Calculated properties

compound & system & theory & remark & transition level above valence band of In0.5Ga0.5As (-1/-2) [eV] \\
\hline
Ga vacancy near the interface of Al2O3 on In0.5Ga0.5As(001) with As surface termination & IF 1, upper As-terminated (001) In0.5Ga0.5As face against Al2O3, depth 8.3 Å in In0.5Ga0.5As, NN: 4 As & HISS & one site in one model; a metastable level in HSE06; not converged with the cell's size; a broken-symmetry spin state; the same calculation in HSE06 missed its lab check & 0.35 \\